Lu-doped tetragonal (P42/nmc) HfO2 with Lu on 12.5% of cation sites and compensating vacancies on 3.12% of O sites, stress-free, one quasi-random Hf28Lu4O62 cell / DFT-LDA (remark: the same calculation in r2SCAN+rVV10 missed its lab check) / energy relative to the polar orthorhombic Pca2_1 phase -9.4 meV per formula unit
Al(CH3)2* + TiBr4* ⟶ Al(CH3)2Br* + TiBr3* step at the Al-terminated γ-TiAl (110) slab / harmonic transition-state theory on rev-vdW-DF2 (remark: this method missed its lab check on barriers) / 300 °C reverse rate constant per site at unit coverages, log10(k/s⁻¹) 11.5